DFT results

VPd2 in Immm by DFT-r2SCAN -> V RMS displacement per axis at 298 K 0.072 Å, Pd RMS displacement per axis at 298 K 0.068 Å
NiAs2O4 in P42/mbc by r2SCAN+U -> Ni RMS displacement per axis at 298 K 0.079 Å, As RMS displacement per axis at 298 K 0.086 Å, O RMS displacement per axis at 298 K 0.100 Å